Computed values

HSE06 (relaxed in HSE06) run on H_i defect in amorphous In-Hf oxide, cation ratio In:Hf = 5:1, Fermi level at the conduction band minimum, against ½H2 (remark: a learned potential made the glass; not checked against measurements) finished: standard deviation over samples of the formation energy at the most stable site (charge +1) = 0.16 eV, standard deviation over samples of the formation energy at the most stable site (charge -1, counting only the hydride at -1) = 0.14 eV
HISS run on an O vacancy in amorphous InGaZnO4 of low density (5.24 g/cm³), Fermi level at the conduction band minimum, against ½O2 (remark: a learned potential made the glass; not checked against measurements) finished: standard deviation over samples of the formation energy at the most stable site (charge +2) = 0.29 eV
r2SCAN run on a-In-Sn-Zn-O (In:Sn:Zn = 4:1:1) containing an H_i defect, Fermi level at the conduction band minimum, against ½H2 (remark: a learned potential made the glass; not checked against measurements) finished: standard deviation over samples of the formation energy at the most stable site (charge +1) = 0.10 eV, standard deviation over samples of the formation energy at the most stable site (charge -1, counting only the hydride at -1) = 0.19 eV
HSE06 run on vacant O site in amorphous In₂O₃, Fermi level at the conduction band minimum, against ½O2 (remark: a learned potential made the glass; not checked against measurements) finished: standard deviation over samples of the formation energy at the most stable site (charge +2) = 0.21 eV
r2SCAN run on interstitial H in amorphous In-Ga-Sn oxide (In:Ga:Sn = 4:1:1), Fermi level at the conduction band minimum, against ½H2 (remark: a learned potential made the glass; not checked against measurements) finished: standard deviation over samples of the formation energy at the most stable site (charge +1) = 0.09 eV, standard deviation over samples of the formation energy at the most stable site (charge -1, counting only the hydride at -1) = 0.18 eV